Simulation summary

HSE06+rVV10 on r2SCAN+rVV10 geometries run on individual Cd atom on a free-standing 1H-MoSe2 monolayer in which O occupies one Se site of the upper Se plane (remark: the same calculation in r2SCAN+rVV10 missed its lab check) finished: E_ads at the most favorable site, referenced to the isolated atom, positive for binding = 0.49 eV, E_TS (through-sheet penetration, free atom = 0) = 3.96 eV, most favourable site energy, adatom on the perfect sheet taken as zero = -0.22 eV, E_TS for penetration vs. adatom on the pristine sheet = 4.22 eV
HSEsol run on wurtzite ZnO, vacancy–In complex (V_{Zn}–In_{Zn}), charge-state-specific ground-state geometry (remark: not checked against measurements) finished: Ω_rel for q = -1 with E_F at the valence-band maximum = 4.1 Å3, relaxation volume of the defect with charge -1, electron chemical potential at the CBM = 1.7 Å3, rate of change of the formation energy with equibiaxial tensile strain in (001), charge -1, Fermi level at the top of the valence band = -143 meV/%, strain coefficient of the formation energy for uniaxial stress along [100], tension positive, charge state q = -1, E_F = VBM = -39 meV/%
r2SCAN run on amorphous indium-zinc oxide (5:1 In:Zn), O atom (bonded to 3 In; 3.21 Å from the defect) at an O vacancy (charge 0; the missing O was bonded to 3 In and 1 Zn; nearest metals In at 2.0 Å, In at 2.2 Å, In at 2.5 Å, Zn at 3.3 Å and In at 3.5 Å) (remark: not checked against measurements; a learned potential made the glass; it may ionize in a larger cell; with the core hole its sign may differ) finished: initial-state O 1s binding energy relative to the average for oxygen in the defect-free film = 0.31 eV, initial-state oxygen 1s core-electron binding energy minus that of the same atom without the defect = 0.03 eV
r2SCAN run on heavily doped CdTe (F-43m) with 6.25% substitution of Te by N ([N] = 9.0×10²⁰ cm⁻³), neutral dopants in a periodic supercell, undoped r2SCAN+rVV10 lattice parameters (remark: not checked against measurements) finished: difference in Fermi level depth in the valence band (with SOC minus without, undoped host, rigid bands, equal hole count) = 0.146 eV
r2SCAN run on amorphous gallium-zinc oxide (1:5 Ga:Zn), Zn atom (neighbours O at 1.91, 1.95 and 1.99 Å; H at 1.78 Å; nearest metal Zn at 2.88 Å; 1.78 Å from the defect) at an O vacancy holding one H (charge +1; as H on metal; the missing O was bonded to 4 Zn; nearest metals Zn at 1.6 Å, Zn at 2.0 Å, Zn at 2.1 Å, Zn at 2.9 Å and Zn at 3.5 Å) (remark: not checked against measurements; a learned potential made the glass; without the cell's charged background, about 0.2 eV higher per unit of positive charge; with the core hole its sign may differ) finished: initial-state Zn 1s binding energy relative to the average for zinc in the defect-free film = 0.46 eV, initial-state zinc 1s core-electron binding energy minus that of the same atom without the defect = 0.76 eV
HSE06 run on HfO2 (Pca21), Zr–Ta complex (Zr_{Hf}–Ta_{Hf}), charge 0, spin 1/2, about C1 symmetry, nucleus: O with 3 Hf at 2.03 to 2.14 Å, 3.47 Å from the atom with the most spin (remark: the electron may be partly the host's own) finished: oxygen-17 hyperfine interaction tensor eigenvalue closest to zero = -5.02 MHz, principal component of A(¹⁷O) with the second-largest magnitude = -5.05 MHz, largest-magnitude principal value of the ¹⁷O hyperfine tensor = -7.81 MHz, core-polarisation term of the isotropic ¹⁷O HFCC = 0.49 MHz
rev-vdW-DF2 run on SiHCl3 adsorbed on the CH3CH(CH3)O-precovered, Si-terminated C54-TiSi2(111) surface (4.4 CH3CH(CH3)O/nm²), in-plane cell area 1.36 nm² (remark: the surface itself rearranges; the layer rearranges into a lower form than its reference; the search may have missed a lower arrangement of the layer) finished: net Bader charge of the adsorbate = 0.00 e, adsorption-induced work function shift Δφ = -0.21 eV, maximum harmonic vibrational wavenumber of the adsorbate = 2236 cm⁻¹
r2SCAN run on amorphous In-Ga-Zn oxide (In:Ga:Zn = 2:3:1), Zn atom (neighbours O at 1.91, 1.97, 2.01 and 2.05 Å; nearest metal Ga at 2.85 Å; 1.71 Å from the defect) at an O vacancy (charge +2; the missing O was bonded to 1 In, 1 Ga and 1 Zn; nearest metals Zn at 1.7 Å, Ga at 1.9 Å, In at 2.3 Å, Ga at 3.5 Å and Ga at 3.8 Å) (remark: such values missed their lab check; a learned potential made the glass) finished: ⁶⁷Zn quadrupolar coupling constant C_Q = -25.0 MHz, η (EFG) = 0.59
harmonic transition-state theory on rev-vdW-DF2 run on reaction Mo(CH2CHCH2)Cp(CO)2* + O* → Mo(CH2CHCH2)(CO)2* + cyclo[CH(O)CHCHCHCH]* on Mo(110) precovered with 4.6 O per nm², in-plane cell area 1.75 nm² (remark: this method missed its lab check on clean surfaces' barriers; the barrier may be too low, as DFT didn't follow the whole path; DFT didn't follow the whole path; may be too fast, as any rise to the separated fragments isn't counted) finished: common logarithm of the rate constant of the forward reaction in s⁻¹ per site, at 200 °C and unit coverages = -25.4, common logarithm of the rate constant of the forward reaction in s⁻¹ per site, at 300 °C and unit coverages = -18.8, common logarithm of the rate constant of the forward reaction in s⁻¹ per site, at 400 °C and unit coverages = -14.1
r2SCAN+rVV10 run on AlN (wurtzite), Mg content 8.33% and Si content 8.33% of cation sites, uniform switching path through layered-hexagonal, (0001) film, ε_biax = -3%, one quasirandom Al40Mg4Si4N48 cell (remark: not checked against measurements) finished: ferroelectric switching energy barrier = 666.8 meV per formula unit, reaction energy of polarization switching, E_final − E_initial, without dopant rearrangement = 2.1 meV per formula unit, c-axis spontaneous polarization, half the polarization change on switching = 150.0 μC/cm2
r2SCAN run on ScAl (Pm-3m), Al-site In (In_{Al}), chemical-potential range limited by precipitation of the pure elements or by vacancies forming spontaneously, without other compounds as competing phases (remark: not checked against measurements) finished: In impurity formation energy in the Sc-rich limit, referenced to bulk In = -0.88 eV, In impurity formation energy in the Al-rich limit, referenced to bulk In = 0.11 eV
DD-PBE0 on HSE06 geometries run on c-BN, vacancy–S complex (V_{B}–S_{N}), charge +1, spin 1/2, about Cs symmetry, nucleus: B with 4 N at 1.54 to 1.56 Å, 1.54 Å from the atom with the most spin, mean of 2 alike (remark: may be spin-contaminated) finished: a_iso(¹¹B) = -17.8 MHz, A_dip(¹¹B) (A∥ = A_iso + 2A_dip) = 2.85 MHz, e²qQ/h for ¹¹B = -0.19 MHz, atomic spin population (Voronoi partitioning) = -0.005 electrons
HSE06 on r2SCAN geometries run on amorphous InGaZnO4 of low density (4.75 g/cm³), O atom (neighbours Ga at 1.85 Å (which has 4 O), Zn at 1.91 Å (3 O), Ga at 1.92 Å (3 O); 3.11 Å from the defect) at an O vacancy with two H 3.0 Å away (charge +1; as H2; the missing O was bonded to 1 Ga and 2 Zn; the metals nearest to the vacant site are Ga at 1.8 Å, Zn at 2.6 Å, Zn at 2.8 Å, In at 3.1 Å and Ga at 3.7 Å) (remark: a learned potential made the glass; the structure isn't a minimum in HSE06; this form is never the stable one in HSE06) finished: local s spin magnetization inside the PAW sphere = 0.011 electrons, p component of the local spin magnetization in the PAW sphere = 0.063 electrons
r2SCAN run on corundum (Al2O3), migration of the C interstitial, path: the lowest for long-range travel, charge +4 (remark: depends on the cell's size; a rival form or path lies close; not checked against measurements) finished: ΔV_m (> 0 if the migration barrier rises under compression) = 4.0 Å3, slope of migration energy vs. tensile biaxial strain in the (001) plane = -302 meV/%, min. dE_m/dε over orientations (uniaxial stress ∥ [100], tensile ε > 0) = -195 meV/%, (∂E_m/∂ε)_max over orientations, uniaxial stress along [100], tension positive = 5 meV/%
r2SCAN+rVV10 run on a-GaF3, top Ga atom (originally bonded to 5 F) carrying 2 PMe3, surface area of 1.39 nm² per cell (remark: one site of one small amorphous model) finished: atomic charge of Ga from Bader analysis = 1.62 e, total Bader charge of the ligands = 0.97 e, Ga atom outward displacement = 0.24 Å, d_min(Ga–surface) = 1.83 Å, N_b(Ga–surface), remaining = 3
r2SCAN on r2SCAN+rVV10 geometries run on bare Ru(0001), Br atom (bonded to Si, and to Ru of the surface; one of 3 alike) of intact adsorbed SiBr4, coverage 0.99 per nm² (remark: at best metastable, as a reacted form is lower) finished: initial-state Bader charge of Br (no core hole) = -0.56 e, net Bader charge of the core-ionized bromine atom, core-hole charge included = -0.06 e, screening electrons gained by the adsorbate with the core hole (Bader count, which overstates charge transfer) = 0.80
ωB97M-V//ωB97X-D3(BJ) run on gas-phase dissociation Fe(C2Me2)(CO)4⁻ (in loosely held pieces) → Fe(CO)4⁻ + MeC≡CMe, C2Me2: 2-butyne (remark: not checked against measurements; the double hybrid and the other functionals disagree) finished: energy change on dissociation at 0 K = 0.12 eV
r2SCAN-D4/SMD//B3LYP-D4 run on Cd(OH)(H2O)2-TeH + Br2 reaction in water (Cd–Te bond oxidation, cluster model of CdTe), 3 extra explicit H2O, [etchant] = 1 M, multistep oxidation pathway (remark: this method missed its lab check; in ωB97M-V/SMD it lies below a neighboring minimum, so is no barrier from that side; the vibrations don't confirm a saddle; a structure keeps a stray imaginary mode; includes the metal's uptake of water; the metal may hold too few waters) finished: Gibbs energy of the fourth transition state relative to the separated reactants (Cd-Br forms and Cd-Te breaks, 25 °C) = -168.3 kJ/mol
r2SCAN+rVV10 run on NiF2(110) surface, reaction Ni* + 2 F* + TMEDA(g) → Ni vacancy + NiF2(TMEDA)(g) (TMEDA = tetramethylethylenediamine) at a top Ni atom (originally bonded to 5 F), surface area of 1.20 nm² per cell (remark: not checked against measurements; another spin state is close in energy) finished: overall reaction energy per atom removed = 3.26 eV
r2SCAN run on amorphous indium-zinc oxide (1:5 In:Zn), H on metal at interstitial H (charge -1) (remark: such values missed their lab check, which had only other elements; a learned potential made the glass; some sites aren't minima in HSE06; some sites include a lasting rearrangement of the glass; most sites probably have a lower form) finished: site-averaged ²H quadrupolar coupling magnitude abs(C_Q) over 6 sites bonded to 3 Zn = 0.055 MHz
r2SCAN+rVV10 run on SiOₓ (amorphous, x = 1.75, cell formula Si40O70), one HF molecule, at one cell's bottleneck, in a ring of 7 Si and 5 O atoms, centred 2 Å from the nearest atom of the undisturbed glass, closest contact H to O 1.42 Å (remark: the glass is a bond-switching model) finished: hop length d over the migration barrier = 5.7 Å, net displacement of the most displaced host atom in the barrier-crossing event = 0.1 Å, single-hop migration barrier from the shallower site (coarser settings) = 0.72 eV, barrier height of that single hop above the lower of its two minima, at coarser numerical settings = 0.79 eV
r2SCAN+rVV10 run on a free-standing (110) film of 4 cation layers cut from rutile (P42/mnm) SnO2, 2×1 cell, with 2 × (O added as a peroxide) on each face per 43 Å² cell (remark: not checked against measurements) finished: effective coordination number (ECoN) of cation layer 1, counted from the surface (average of the two surfaces) = 5.9, effective coordination number (ECoN) of cation layer 2, counted from the surface (average of the two surfaces) = 6.0
r2SCAN ΔSCF run on amorphous Ga-Zn oxide (Ga:Zn = 1:2), O atom (neighbours Ga at 1.83 Å (which has 4 O), Ga at 1.84 Å (4 O), Zn at 2.13 Å (4 O); 3.5 Å from the defect) at an O vacancy (charge +2; the missing O was bonded to 1 Ga and 2 Zn; nearest metals Ga at 1.9 Å, Zn at 2.6 Å, Zn at 3.0 Å, Ga at 3.0 Å and Zn at 3.6 Å) (remark: not checked against measurements; a learned potential made the glass; without the cell's charged background, about 0.2 eV higher per unit of positive charge) finished: O 1s chemical shift in binding energy, referenced to the average of all O sites in the defect-free film = -0.33 eV
LC-ωPBE-D3(BJ)/SMD//B3LYP-D4 run on the aqueous cleavage of the Si-Ge bond of SiH(OH)2-GeH3 (a cluster model of SiGe) by HF2⁻ with NH4⁺, 3 further explicit waters, etchant at 1 mol/L, its parts already together, associative path (remark: this method missed its lab check) finished: Gibbs energy change ΔG for forming the prereaction complex from the separated reactants at 25 °C = 18.6 kJ/mol, free energy of the Si–F bond-forming transition state TS1 relative to the isolated reactants at 25 °C = 52.8 kJ/mol, Gibbs free energy of the first intermediate (adduct) relative to the separated reactants at 25 °C = 32.0 kJ/mol, free energy of the second transition state (Si–Ge bond breaking) relative to the isolated reactants at 25 °C = 67.1 kJ/mol, relative Gibbs energy ΔG of INT2 (bond cleaved, incoming group bound to the central atom, 25 °C, separated reactants as zero) = 40.6 kJ/mol, ΔG of the product complex vs. separated reactants (25 °C) = -88.6 kJ/mol